First-principles data

At the LDA level, a neutral Re-on-Mo antisite in MoReS4 (space group Pmma) (24-atom cell, from the pure elements) (remark: doubtful: it includes the strain energy of another functional's geometry) shows a formation energy of 1.69 eV.